SrPtZn (space group P63/mmc), on the lattice of BaPtZn by HSE12 (remark: doubtful) => density of states within about 0.2 eV of the Fermi energy 0.333 states/eV per atom
RbVBr6 (space group C2/m) by vdW-DF-cx (remark: doubtful: the gap is so narrow that the bands may be inverted) => electron band mass 1.90 m₀
SnSi4Ge2C (space group Pm), +2% biaxial strain in the (001) plane by r²SCAN => density of states within about 0.2 eV of the Fermi energy 0.099 states/eV per atom, strain energy 9.282 meV per atom, mean biaxial stress (tension positive) 3.686 GPa
ordered GaP0.2Sb0.8 (space group Imm2) by r²SCAN (remark: without LO-TO splitting) => highest Γ-point phonon frequency 343 cm⁻¹